First-principles data

O3 Ru1 Sr1 [I4/mcm] by DFT (PBEsol) (remark: doubtful: it includes the strain energy of another functional's geometry) => formation energy -1.86 eV/atom
Cu2 N2 Sr1 [P2/m], +1.5% equibiaxial strain in (010), other strain components zero by DFT (PBEsol) => mean distance to the nearest neighbour 2.041 Å, shortest distance from N to its first shell of neighbours 1.846 Å, longest distance from N to its first shell of neighbours 2.026 Å